Computed values

body-centered cubic molybdenum, substitutional palladium atom (Pd_{Mo}), 1 of 32 replaced
functional: r2SCAN+SOC
remark: doubtful
ΔE_sub: 0.9 eV

MgZn3W4O16 (P2, monoclinic), oxygen-site sulfur (S_{O}) (site 8 of 8), 1 of 32 replaced
functional: LDA
remark: doubtful: it includes the strain energy of another functional's geometry
ΔE_sub: 4.2 eV

TaPtSe2Te2 (P-3m1), P substituting for Se, 1 in 8
functional: LDA
remark: doubtful: it includes the strain energy of another functional's geometry
ΔE_sub: 0.2 eV

Y2RuNi (P4/mmm, tetragonal), yttrium-site hafnium (Hf_{Y}), 1 of 16 replaced
functional: r²SCAN
ΔE_sub: -0.4 eV

ZrTiSe4 (P2/m, monoclinic), zirconium-site vanadium, 1 of 4 replaced
functional: r2SCAN+rVV10
remark: doubtful: it includes the strain energy of another functional's geometry
ΔE_sub: 2.4 eV

Bi2Sb2Te3 (R-3m), Pb substituting for Bi, 1 in 8
functional: PET-OMAD-S+D3(BJ) (machine-learned potential)
ΔE_sub: 0.3 eV

Co3Si (P63/mmc), Mg substituting for Si, 1 in 6
functional: r²SCAN
ΔE_sub: 0.1 eV

MnBi2S4 (P-1), Fe substituting for Mn (site 2 of 2), 1 in 4
functional: HSE06
remark: not the ground state
ΔE_sub: 0.8 eV

Ti3Se4 (P6_3/m, hexagonal), titanium-site germanium (Ge_{Ti}), 1 of 12 replaced
functional: GGA-PBEsol
ΔE_sub: 3.4 eV

Na2GeSe3 (P2_1/c, monoclinic), selenium-site sulfur (S_{Se}) (site 2 of 3), 1 of 12 replaced
functional: r2SCAN+D3(BJ)
remark: doubtful: it includes the strain energy of another functional's geometry
ΔE_sub: -0.3 eV

BaPt2P3 (P21/c), Pd substituting for Pt (site 1 of 3), 1 in 8
functional: BEEF-vdW
remark: doubtful: it includes the strain energy of another functional's geometry
ΔE_sub: 0.6 eV

MnFe5Ge3 (P-31m), Ti substituting for Mn (8-fold site), 1 in 4
functional: r²SCAN
remark: doubtful
ΔE_sub: -0.9 eV

HfMn4In (F-43m, cubic), hafnium-site zirconium (Zr_{Hf}), 1 of 4 replaced
functional: r2SCAN+rVV10
ΔE_sub: -0.2 eV

CaNi3CuB (P6/mmm, hexagonal), copper-site gold (Au_{Cu}), 1 of 6 replaced
functional: r2SCAN+rVV10
ΔE_sub: -0.6 eV

YCu2Al3 (P6/mmm, hexagonal), aluminum-site mercury (Hg_{Al}), 1 of 18 replaced
functional: r²SCAN
ΔE_sub: 0.5 eV

V2RhGa (I4/mmm, tetragonal), gallium-site indium (In_{Ga}), 1 of 8 replaced
functional: r2SCAN+SOC
ΔE_sub: 1.3 eV